First-principles data

At the HISS level, ScPt2In (#63) shows a D(E) averaged from about 0.2 eV below to about 0.2 eV above EF of 0.373 states/eV per atom.

According to HISS, Zn2Cu (P4/nmm) has a D(E) averaged from about 0.2 eV below to about 0.2 eV above EF of 0.166 states/eV per atom.